First-principles data

crystal, symmetry, method, remark, result
As4 Ga4 In1 Sb1, Imm2, PET-MAD-S 1.6 (machine-learned potential), without LO-TO splitting, top zone-centre optical mode 264 cm-1
Fe2Ni3Cu, P4/mmm, PBEsol, -, C13 167.3 GPa; C33 294.4 GPa; C44 135.4 GPa; largest single-site spin moment (m_max) 2.546 μB; Poisson's ratio (Voigt–Reuss–Hill average) 0.302; longitudinal wave velocity of the polycrystalline aggregate 6.002 km s⁻¹